PBEsol run on YTaGa (space group P4/nmm) finished: D(E) averaged from about 0.2 eV below to about 0.2 eV above EF = 0.755 states/eV per atom, G_VRH = 41.51 GPa, aggregate Young's modulus Y (VRH) = 108.7 GPa, elastic tensor component C11 = 136.9 GPa, elastic tensor component C12 = 115.3 GPa, elastic tensor component C13 = 51.91 GPa
PBEsol run on CuIrS2 (space group P2_1/m) (remark: doubtful) finished: hole effective mass mh* harmonically averaged over directions = 0.782 mₑ
PET-OMAD-S (machine-learned potential) run on Ag3VTe4 (space group P-43m) finished: bulk modulus K = 14 GPa
PET-OMAD-S (machine-learned potential) run on La2PtGa3 (space group Imm2) finished: formation energy from the elements = -0.84 eV per atom